Simulation summary

| Crystal | Symmetry | System | Functional | Remark | Result |
|---|---|---|---|---|---|
| Zr2Nb3Fe | No. 166 | Mn at the Nb position (Mn(Nb)), 1 in 12 | BEEF-vdW | - | density of states within about 0.4 eV of the Fermi level 0.960 states/eV per atom; spin polarisation near the Fermi level 1.85 % |
| Ba2GaAl4Si3 | No. 115 | - | r2SCAN+SOC | - | density of states within about 0.4 eV of the Fermi level 0.333 states/eV per atom |
| MoCoPt14 | No. 123 | neutral Pt vacancy (V(Pt)) (site 3 of 5), 32-atom cell | PBEsol | - | density of states within about 0.4 eV of the Fermi level 1.287 states/eV per atom; spin polarisation near the Fermi level -9.74 %; largest spin moment on one atom 2.034 μB |
| CrFe2Ni5 | No. 139 | - | LDA | doubtful | density of states within about 0.4 eV of the Fermi level 1.169 states/eV per atom; spin polarisation near the Fermi level -46.80 %; largest spin moment on one atom 2.354 μB |